[MACE-MPA-0 (machine-learned potential)] tetragonal Cu2MgGeSe4 (I-42m), neutral Cu antisite on the Mg site (CuMg), 32-atom supercell, referenced to the pure elements: formation energy = 1.89 eV
[HSE06] hexagonal Zn2Ca2SiGe(11-20) slab (P-6m2), t_film = 8.4 Å: calculated smallest direct gap = 0.710 eV